Simulation summary

crystal; space group; case; theory; result
LaRu2Ga3; P6/mmm, hexagonal; -; WC; density of states within about 0.4 eV of the Fermi level 0.802 states/eV per atom
Fe5Co2Rh; I4/mmm, tetragonal; -; DFT-r2SCAN; "density of states within about 0.4 eV of the Fermi level 0.340 states/eV per atom; spin polarisation near the Fermi level -20.76 %; shear modulus (Hill average) 111.3 GPa; Young's modulus (Hill average) 282.8 GPa; highest zone-centre vibration of the computed cell 320.8 cm⁻¹; largest spin moment on one atom 3.085 μB"
La2Rh3PtP4; C222; -; DFT-r2SCAN; density of states within about 0.4 eV of the Fermi level 0.503 states/eV per atom
Ti2NbAl9; Immm, orthorhombic; V_Al× (site 3 of 4), 36-atom supercell; DFT-r2SCAN; density of states within about 0.4 eV of the Fermi level 0.426 states/eV per atom
Ni8Au3; C2/m, monoclinic; -; optPBE-vdW; "density of states within about 0.4 eV of the Fermi level 1.452 states/eV per atom; spin polarisation near the Fermi level -52.29 %; largest spin moment on one atom 0.609 μB"
WAl5; P6322, hexagonal; -; HISS+SOC; density of states within about 0.4 eV of the Fermi level 0.132 states/eV per atom
Lu5ScZn5Si; Cmm2; -; DFT-PBEsol; "density of states within about 0.4 eV of the Fermi level 0.662 states/eV per atom; energy of mixing from Sc6Zn5Si and Lu6Zn5Si in the Cmmm structure 5.618 meV/atom"
Ta3AgAu; I4mm, tetragonal; -; vdW-DF3-opt1; "density of states within about 0.4 eV of the Fermi level 0.594 states/eV per atom; energy of mixing from Ta3Ag2 and Ta3Au2 in the I4/mmm structure -5.582 meV/atom"
BaSi2 (barium disilicide); R-3m, rhombohedral; -; DFT-r2SCAN; density of states within about 0.4 eV of the Fermi level 0.304 states/eV per atom
Zr3Ti2TaN6; C2/m, monoclinic; -; SG4; density of states within about 0.4 eV of the Fermi level 0.395 states/eV per atom
Ba2CuGeSi2; Fmmm; neutral Cu-on-Si antisite, 24-atom cell; DFT-r2SCAN; density of states within about 0.4 eV of the Fermi level 0.428 states/eV per atom
TiTaAlC; P-6m2, hexagonal; -; DFT-r2SCAN; density of states within about 0.4 eV of the Fermi level 0.321 states/eV per atom